Computed values

formula; symmetry; system; functional; remark; result
Mo; Im-3m, no. 229; -; DFT (r2SCAN); not checked against measurements; area-normalized bulk ballistic conductance G_bal/A along [1-1-1] at room temperature 1.20 ×10¹⁵ S/m²
(110)-oriented W with a (2×1) superstructure of O in threefold hollows (one O per two surface W atoms); -; "reaction Hf(NEtMe)4 → C12H31HfN4* + H* (by C-H scission, on the surface's metal atoms; Hf(NEtMe)4 = tetrakis(ethylmethylamido)hafnium), at a gas pressure of 10 Pa, in a 1.13 nm² simulation cell"; transition-state theory on rev-vdW-DF2//r²SCAN+rVV10; "this method missed its lab check on sticking probabilities; crowded by its periodic images; with estimated vibrations"; "Arrhenius activation energy referenced to the adsorbed state at 250 °C 0.33 eV; common logarithm of the forward reaction rate coefficient (per second, from the adsorbed state) at 250 °C 9.7; log10(k_rev/s⁻¹) at 250 °C 5.2; log10 of the reaction probability at 250 °C 0.0"
CHCHO(ads) → C2H2(ads) + O(ads) on the Ru(0001) surface; -; -; harmonic transition-state theory on RPBE//rev-vdW-DF2; -; "log10 k_fwd (s⁻¹) at 200 °C 0.9; log10 k_fwd (s⁻¹) at 300 °C 2.9; log10 k_fwd (s⁻¹) at 400 °C 4.4; log₁₀(k_−1/s⁻¹), reverse step, per site with θ = 1 for each reacting adsorbate, T = 300 °C -4.9"
R3m InGaZnO4 with 25% of the In atoms replaced by Ce (3.1×10²¹ cm⁻³); -; crystal with separate Ga and Zn layers, neutral dopants in a periodic supercell, undoped r2SCAN lattice parameters, without SOC; TASK on r²SCAN geometries; "not checked against measurements; dopant states pin the Fermi level, so the carrier count is an estimate"; "total spin moment per impurity 0.81 μB; local magnetization on Ce 0.78 μB; magnetic moment on the neighbours of Ce -0.05 μB"
reaction Ir(acac)3(g) + 24 N2O(g) → Ir(s) + 15 CO2(g) + 21/2 H2(g) + 24 N2(g); -; acac: acetylacetonate; ωB97M-V with measured sublimation enthalpies; this method missed its lab check; ΔH_rxn(298 K) -70.75 eV
model native oxide of Mo: a-MoO3, 4.1 OH nm⁻²; -; "reaction Hf(NMe2)4 → Hf(NMe2)3* + NMe2* (Hf(NMe2)4 = tetrakis(dimethylamido)hafnium) at a full inhibitor layer of aniline (bound by aniline + OH* → C6H6N* + H2O; 2.7 per nm²), simulation cell cross-section 1.46 nm²"; optB88-vdW//r²SCAN+rVV10; "not checked against measurements; a structure isn't fully relaxed; from a constrained structure, not a true saddle; its electronic state is in doubt; one patch of a glass that a learned potential made"; "ΔE_TS (vs. separated reactants) -1.74 eV; activation barrier from the adsorbed state 0.29 eV; change in transition-state energy due to the inhibitor (inhibited − uninhibited, most favorable site on each) -0.37 eV"
gaseous ZnEtCl⁻; -; doublet, anion of: chloro(ethyl)zinc; ωB97X-D3(BJ); -; zero-point vibrational energy 1.747 eV
L12 LaSn3; -; after r2SCAN structural relaxation; hybrid DFT (HSE06); -; product of bulk resistivity and electron mean free path, ρ₀λ, for constant mean free path 9.67 ×10⁻¹⁶ Ω m²
pre-reaction complex of the gas-phase protolysis ZnCl2 + H2O2 → Zn(OOH)Cl + HCl; -; singlet state; ωB97X-D3(BJ); -; "molar entropy at 298 K and 1 bar referenced to the isolated reactants -124.6 J/(mol K); net Hirshfeld charge on the first reactant moiety -0.10 e"
amorphous In-Ga-Zn oxide (In:Ga:Zn = 10:1:1); -; "O atom (bonded to 2 In and 1 Ga; to 3 In and 1 Ga without the defect; 3.74 Å from the defect) at interstitial H (charge -1; as H on metal; nearest metals In at 1.8 Å, In at 2.7 Å, In at 2.7 Å, In at 3.1 Å and In at 3.1 Å)"; HSE06 on r²SCAN geometries; "such values missed their lab check; a learned potential made the glass; usually not the lowest form at this charge"; oxygen-17 quadrupolar coupling C_Q 4.38 MHz
gas-phase reaction RuO4 + SiF(OSiH3)3 → RuO3(OSi(OSiH3)3)F; -; "second reactant: a molecular model of a fluoride; surface modeled: silica"; transition-state theory with Eckart tunneling on PBE0-D3(BJ)//ωB97X-D3(BJ); "not checked against measurements; a lower saddle may exist"; "log₁₀[k_∞(100 °C)/(cm³ molec⁻¹ s⁻¹)] -34.8; log₁₀[k_∞(200 °C)/(cm³ molec⁻¹ s⁻¹)] -30.6; log₁₀[k_∞(300 °C)/(cm³ molec⁻¹ s⁻¹)] -27.9; log₁₀[k_∞(400 °C)/(cm³ molec⁻¹ s⁻¹)] -25.9"
gaseous Co(SiH3)⁺; -; quartet, cation of: (silyl)cobalt; r²SCAN-D4//ωB97X-D3(BJ); the doublet is spin-contaminated, so the true gap may differ much; change in electronic energy from quartet to doublet 0.15 eV